First-principles data

diffusive transport of scandium in the bulk of rhodium by DFT-r2SCAN (remark: this method missed its lab check) → activation enthalpy of diffusion, including any defect formation enthalpy 3.51 eV